formula & symmetry & functional & lowest direct band-to-band transition energy minus band gap in DD-r2SCANH [eV] \\
\hline
Ba4P2O & Cmce & DD-r²SCANH with spin-orbit coupling & 0.00 \\
MgIn2Se4 & R-3m & DD-r²SCANH with spin-orbit coupling & 0.00 \\
PdSe6Br2 & P-1 & DD-r²SCANH with spin-orbit coupling & 0.00 \\
dolomite-type SrSnB2O6 & - & DD-r²SCANH with spin-orbit coupling & 0.52 \\